First-principles data

Compound	Space group	Method	Result
europium indium phosphide (EuIn2P2)	P6_3/mmc, No. 194	r2SCAN+rVV10	abs(C_Q) for In 190 MHz; highest-frequency In NQR line 31.7 MHz; V_zz(P) -2.89 ×10²¹ V/m²; EFG asymmetry parameter η at the P site 0.00
MnInIBr4	C2/m	r2SCAN+U+rVV10	abs(C_Q) for In 203 MHz; highest-frequency In NQR line 32.8 MHz; V_zz(I) -29.6 ×10²¹ V/m²; EFG asymmetry parameter η at the I site 0.25; abs(C_Q) for I 492 MHz; highest-frequency I NQR line 146 MHz
Y6BiSe3S2	C2/m, No. 12	DFT (r2SCAN)	abs(C_Q) for S 1.62 MHz; highest-frequency S NQR line 0.808 MHz
CaSbAs	Cmcm, No. 63	r2SCAN+rVV10	abs(C_Q) for Sb 498 MHz; highest-frequency Sb NQR line 149 MHz; V_zz(As) 22.5 ×10²¹ V/m²; EFG asymmetry parameter η at the As site 0.92; abs(C_Q) for As 169 MHz; highest-frequency As NQR line 95.7 MHz
CsMgTiF6	Imma	r2SCAN+U	abs(C_Q) for Mg 6.58 MHz; highest-frequency Mg NQR line 1.97 MHz; V_zz(Ti) 6.95 ×10²¹ V/m²; EFG asymmetry parameter η at the Ti site 0.73; abs(C_Q) for Ti 41.5 MHz; highest-frequency Ti NQR line 8.39 MHz
cesium rubidium copper phosphide (CsRb4CuP2)	P6_3/mmc, No. 194	r2SCAN+rVV10	abs(C_Q) for Cu 58.5 MHz; highest-frequency Cu NQR line 29.2 MHz; V_zz(P) -0.23 ×10²¹ V/m²; EFG asymmetry parameter η at the P site 0.00
intermetallic Mg14ZnBi	Amm2, No. 38	DFT (r2SCAN)	abs(C_Q) for Bi 62.9 MHz; highest-frequency Bi NQR line 9.94 MHz
Cs2ZrI5Br	I4mm, No. 107	r2SCAN+rVV10	abs(C_Q) for Zr 10.3 MHz; highest-frequency Zr NQR line 3.08 MHz; V_zz(Br) 10.4 ×10²¹ V/m²; EFG asymmetry parameter η at the Br site 0.00; abs(C_Q) for Br 77.7 MHz; highest-frequency Br NQR line 38.9 MHz
C20H18N2O2S2	P-1, No. 2	r2SCAN+rVV10	abs(C_Q) for N 3.29 MHz; highest-frequency N NQR line 2.82 MHz; V_zz(S) -22.7 ×10²¹ V/m²; EFG asymmetry parameter η at the S site 0.79; abs(C_Q) for S 38.1 MHz; highest-frequency S NQR line 21.0 MHz
intermetallic Sr5ZnIn2	Pbam, No. 55	DFT (r2SCAN)	abs(C_Q) for In 177 MHz; highest-frequency In NQR line 27.9 MHz
intermetallic Hf2TiPd	P4/mmm, No. 123	DFT (r2SCAN)	abs(C_Q) for Ti 27.3 MHz; highest-frequency Ti NQR line 5.86 MHz; V_zz(Pd) -10.5 ×10²¹ V/m²; EFG asymmetry parameter η at the Pd site 0.00; abs(C_Q) for Pd 168 MHz; highest-frequency Pd NQR line 50.5 MHz
Sr2GaO3Br	P4/nmm, No. 129	r2SCAN+rVV10	abs(C_Q) for Br 15.7 MHz; highest-frequency Br NQR line 7.84 MHz
magnesium cobalt chromium oxide (MgCoCr4O8)	I-4m2, No. 119	r2SCAN+U	abs(C_Q) for Co 4.61 MHz; highest-frequency Co NQR line 0.983 MHz; V_zz(Cr) -1.01 ×10²¹ V/m²; EFG asymmetry parameter η at the Cr site 0.54; abs(C_Q) for Cr 3.66 MHz; highest-frequency Cr NQR line 1.92 MHz
RaBiO2Br	Cmcm	r2SCAN+rVV10	abs(C_Q) for Br 6.14 MHz; highest-frequency Br NQR line 3.09 MHz
Na2PO2N	Cmc21	DFT (r2SCAN)	abs(C_Q) for N 2.97 MHz; highest-frequency N NQR line 2.51 MHz
titanium gallium germanide (Ti8GaGe2)	C2/m, No. 12	DFT (r2SCAN)	abs(C_Q) for Ge 20.1 MHz; highest-frequency Ge NQR line 3.31 MHz
CsUOSe2	P2_1/m, No. 11	r2SCAN+rVV10	abs(C_Q) for O 0.624 MHz; highest-frequency O NQR line 0.185 MHz
intermetallic SrMg4In8	I4/mmm, No. 139	DFT (r2SCAN)	abs(C_Q) for Mg 1.32 MHz; highest-frequency Mg NQR line 0.377 MHz
KThReN4	P21/m	DFT (r2SCAN)	abs(C_Q) for Th 2438 MHz; highest-frequency Th NQR line 649 MHz; V_zz(Re) -30.7 ×10²¹ V/m²; EFG asymmetry parameter η at the Re site 0.35; abs(C_Q) for Re 1440 MHz; highest-frequency Re NQR line 422 MHz
K2TiSnO4	Pmmn	DFT (r2SCAN)	abs(C_Q) for Ti 28.9 MHz; highest-frequency Ti NQR line 6.18 MHz; V_zz(Sn) -27.2 ×10²¹ V/m²; EFG asymmetry parameter η at the Sn site 0.41
magnesium zirconium antimonide (MgZrSb)	I4/mmm, No. 139	DFT (r2SCAN)	abs(C_Q) for Zr 20.6 MHz; highest-frequency Zr NQR line 5.50 MHz; V_zz(Sb) -9.05 ×10²¹ V/m²; EFG asymmetry parameter η at the Sb site 0.00; abs(C_Q) for Sb 119 MHz; highest-frequency Sb NQR line 35.6 MHz
intermetallic TmTi2Ga4	I4/mmm, No. 139	DFT (r2SCAN)	abs(C_Q) for Ga 28.0 MHz; highest-frequency Ga NQR line 14.3 MHz
cesium potassium iron iodide (CsKFe2I8)	C2/m, No. 12	r2SCAN+U+rVV10	abs(C_Q) for K 2.46 MHz; highest-frequency K NQR line 1.34 MHz; V_zz(Fe) -1.32 ×10²¹ V/m²; EFG asymmetry parameter η at the Fe site 0.78
cesium lutetium magnesium selenide (CsLuMgSe3)	Cmcm, No. 63	r2SCAN+rVV10	abs(C_Q) for Lu 817 MHz; highest-frequency Lu NQR line 172 MHz; V_zz(Mg) -1.20 ×10²¹ V/m²; EFG asymmetry parameter η at the Mg site 0.18; abs(C_Q) for Mg 5.77 MHz; highest-frequency Mg NQR line 1.72 MHz